First-principles data

IrNb5 (Cmmm, No. 65)
functional: WC
electronic density of states near the Fermi level (within about 0.2 eV): 0.594 states/eV per atom

AgS8Sc5 (F-43m, No. 216)
functional: r2SCAN
formation enthalpy: -1.98 eV per atom

Ga4N3P (P3m1, No. 156)
functional: PBEsol
formation enthalpy: -0.35 eV per atom

BeS3TeZn3 (P3m1, No. 156)
functional: HSE06
calculated energy band gap: 1.29 eV

As2Mg2NaRb (P4mm, No. 99)
functional: r2SCAN
atomic volume: 26.9 Å^3/atom

Ag2CuSbTe4 (I-42m, No. 121)
functional: HSE06
compression modulus: 41 GPa

Te2V3 (I4/mmm, No. 139)
functional: r2SCAN+D3(BJ)
c33: 80.60 GPa
c44: 14.16 GPa
Poisson's ratio (Voigt–Reuss–Hill average): 0.289

Ni5Ta (Cmmm, No. 65), -2.25% biaxial strain in the (001) plane, other dimensions held
functional: PBEsol
lowest ω_opt(Γ) (< 0 if imaginary): 161.0 cm⁻¹

GaMg2Sn (I4/mmm, No. 139)
functional: HISS+SOC
calculated energy band gap: 0.00 eV

GaInN3Sc (P3m1, No. 156)
functional: MACE-MPA-0 (machine-learned potential)
lowest ω_opt(Γ) (< 0 if imaginary): 86.21 cm⁻¹

La4BiAsSb2 (P2/m)
functional: PBEsol
electronic density of states near the Fermi level (within about 0.2 eV): 0.140 states/eV per atom
modulus of rigidity (Hill average): 32.29 GPa
Young's modulus E in the Hill approximation: 81.90 GPa
Poisson's ratio (Voigt–Reuss–Hill average): 0.268
polycrystalline longitudinal elastic wave velocity vl: 3.851 km s⁻¹
S-wave velocity of the polycrystalline material: 2.167 km s⁻¹

AlMo4N2Si (P-6m2, No. 187)
functional: PET-MAD-S 1.6 (machine-learned potential)
atomic volume: 12.4 Å^3/atom